Computed values

- zincblende GaAs (F-43m), carbon-hydrogen pair (C_As–H_i), charge 0, atom: As with 4 Ga at 2.40 to 2.48 Å, 3.5 Å from the defect: r2SCAN meta-GGA Bader charge of As (ground state) -0.66 e, change in the Bader charge of As (from the perfect crystal) 0.01 e